Simulation summary

Calculations on an O atom (bonded to 2 In and 1 Zn; 3.92 Å from the defect) at an O vacancy with one H 3.6 Å away (charge -1; as H on metal; the missing O was bonded to 2 In and 1 Zn; the metals nearest to the vacant site are Zn at 1.4 Å, Ga at 1.5 Å, In at 2.4 Å, Zn at 2.9 Å and Zn at 3.5 Å) in amorphous InGaZnO4 (cooled at 3 K/ps) with DFT (r2SCAN) (remark: such values missed their lab check; a learned potential made the glass; metals trap two of the electrons, and in HSE06 such forms are almost never as stable as charge +1) yield a quadrupole coupling C_Q of ¹⁷O of 4.58 MHz and a field-gradient asymmetry η of 0.28. Calculations on an O atom (bonded to 3 In and 1 Ga; 3.08 Å from the defect) at interstitial H (charge -1; as H on metal; nearest metals In at 1.8 Å, Ga at 2.3 Å, Ga at 2.5 Å, In at 3.0 Å and In at 3.1 Å) in a-In-Ga-O (cation ratio In:Ga = 1:2) with HSE06 on r2SCAN geometries (remark: such values missed their lab check; a learned potential made the glass; usually not the lowest form at this charge) yield a quadrupole coupling C_Q of ¹⁷O of 1.36 MHz.